Computed values

Compound & Space group & System & Functional & dNN(Pd–As) at q = +1 [Å] & Pd off-site displacement, q = +1 [Å] & dNN(Pd–As) at q = 0 [Å] & Pd off-site displacement, q = 0 [Å] & dNN(Pd–As) at q = -2 [Å] & Pd off-site displacement, q = -2 [Å] \\
\hline
luzonite Ga3AlAs4 & P-43m & Pd on Al's site, an ordered alloy & HSE & 2.40 & 0.24 & 2.40 & 0.26 & 2.43 & 0.01 \\